| Crystal | Symmetry | Case | Theory | Remark | Result | experiment |
|---|---|---|---|---|---|---|
| HfGeSiO6 | No. 3 | - | SevenNet-l3i5 (machine-learned potential) | - | volume 18 A^3/atom | - |
| Si4GeSn3 | No. 8 | uniaxially strained by +2% along [100], zero transverse strain | DFT (r2SCAN) | - | average nearest-neighbor distance ⟨dNN⟩ 2.504 Å; minimum first-shell coordination distance d_min of Si 2.432 Å; longest Si bond length in the first coordination shell 2.612 Å | - |
| PbSiGe2 | No. 156 | uniaxial strain ∥ [1-100]: -0.8% | MACE-MPA-0 (machine-learned potential) | - | volume 26 A^3/atom | - |
| Ge5Si3 | No. 160 | uniaxial strain ∥ [0001]: +0.75% | DFT (LDA) | - | average electron effective mass 0.18 m_0 | - |
| Ga5P3AsSb | No. 8 | - | LAK | - | theoretical Eg^dir 0.399 eV | - |
| WMoN2 | No. 156 | +1.5% biaxial strain parallel to (10-10) | DFT (LDA) | - | energy relative to the unstrained structure 8.043 meV atom⁻¹; ⟨σ∥⟩ (tension positive) 7.677 GPa | - |
| SrCaTi2O6 | No. 123 | - | DFT-PBE | doubtful | reciprocal of the direction-averaged inverse hole effective mass 1.135 m_0 | - |
| Ni2GeSi | No. 26 | - | DFT-PBE | doubtful: it includes the strain energy of another functional's geometry | heat of formation -0.3 eV atom⁻¹ | - |
| Mg3Zn5O8 | No. 6 | - | PW91 | - | average electron effective mass 0.25 m_0 | - |
| Nb7Co6 | No. 166 | -1.5% biaxial strain parallel to (0001) | DFT (r2SCAN) | - | DOS near EF (about ±0.4 eV) 1.035 states/eV per atom | - |
| MgCd3Zn4O8 | No. 156 | (0001) plane strained biaxially by +2.25%, remaining dimensions unchanged | CHGNet 0.3.0 (machine-learned potential) | - | energy relative to the unstrained structure 9.547 meV atom⁻¹; ⟨σ∥⟩ (tension positive) 4.542 GPa | - |
| Sc3InN4 | C2/c | - | DFT (LDA) | doubtful: it includes the strain energy of another functional's geometry | configurational energy (Fmmm ordering taken as zero) -9.676 meV atom⁻¹ | - |
| CdZnO2 | No. 156 | -1.5% biaxial strain parallel to (0001) | DFT-PBEsol | - | volume 14 A^3/atom | - |
| Ga7PAs6 | No. 160 | - | GFN1-xTB (tight binding) | - | volume 24 A^3/atom | - |
| IrO2 | Fm-3m | on the lattice of HfO2 | DFT-PBE | - | total magnetic moment per atom 0.0 μ_B/atom | - |
| Cd2VAsO7 | No. 12 | under +1.8% shear between [100] and [010] | DFT (LDA) | - | energy relative to the unstrained structure 0.634 meV atom⁻¹; τ 0.865 GPa | - |
| lithium thioantimonate | No. 215 | - | PBEsol+D3(BJ) | - | modulus of rigidity (Hill average) 6.29 GPa; modulus of elasticity (Hill average) 15.86 GPa; C11 29.46 GPa; C12 1.89 GPa; C44 3.48 GPa | - |
| 2H-SiGe | - | +3.6% biaxial strain parallel to (0001) | MACE-MPA-0 (machine-learned potential) | - | energy relative to the unstrained structure 28.26 meV atom⁻¹; ⟨σ∥⟩ (tension positive) 5.327 GPa | - |
| Cu6FeGeS8 | No. 216 | -2.4% biaxial strain parallel to (001) | DFT (r2SCAN) | - | DOS near EF (about ±0.4 eV) 0.422 states/eV per atom; DOS spin polarization near EF 27.76 %; highest spin moment of any atom 3.141 Bohr magnetons | - |
| SnCdO2 | Cm | -0.5% biaxial strain in the (010) plane | rev-vdW-DF2 | - | longest Sn bond length in the first coordination shell 2.670 Å; relative change in the (010) interplanar spacing 0.379 % | - |
| Al2NP | No. 156 | 20 GPa | DFT (r2SCAN) | - | volume 13 A^3/atom | - |
| Mg3Al | Pm-3m | - | DFT-PBE | - | C44 28.16 GPa; Poisson's ratio from the Hill-averaged bulk and shear moduli 0.272; polycrystalline longitudinal sound velocity 6.335 km s⁻¹; polycrystalline transverse sound velocity 3.545 km s⁻¹; Debye temperature from elastic wave velocities 424.4 K | - |
| MgO | Fm-3m | - | HSE06@PBE | - | theoretical bandgap 6.5 eV | band gap 7.8 eV (rock-salt, approximate) |
| silver plumbite | No. 15 | - | GLLB-SC | doubtful | reciprocal of the direction-averaged inverse hole effective mass 1.182 m_0 | - |
| WC-type niobium mononitride | - | under +2.25% shear between [0001] and [1-100] | PBE+SOC | - | DOS near EF (about ±0.2 eV) 0.118 states/eV per atom | - |
| FeGa2Te4 | No. 111 | - | DFT-PBE | not the ground state | DOS near EF (about ±0.2 eV) 0.350 states/eV per atom; DOS spin polarization near EF -48.22 %; highest spin moment of any atom 2.994 Bohr magnetons | - |
| beryllium | No. 194 | +1.6% biaxial strain parallel to (0001) | PET-OMAD-S (machine-learned potential) | without LO-TO splitting | ω_max(Γ) 689 cm^-1 | - |
| Fe2Co3Ni3 | No. 115 | - | MS2 | doubtful: it includes the strain energy of another functional's geometry | heat of formation -0.1 eV atom⁻¹ | - |
| hP12-tungsten diboride | No. 194 | - | MACE-MPA-0 (machine-learned potential) | - | heat of formation -0.4 eV atom⁻¹ | - |
| IrPdSi2 | No. 31 | - | SCAN | doubtful: it includes the strain energy of another functional's geometry | heat of formation -0.7 eV atom⁻¹ | - |
| nickel monoaluminide | No. 123 | lattice fixed to that of TiAl | DFT-PBE | - | total magnetic moment per atom 0.0 μ_B/atom | - |
| nickel titanium | No. 129 | 7.5 GPa | DFT-PBE | - | DOS near EF (about ±0.2 eV) 1.107 states/eV per atom; Fermi-surface average of vF 2.389 10⁵ m/s | - |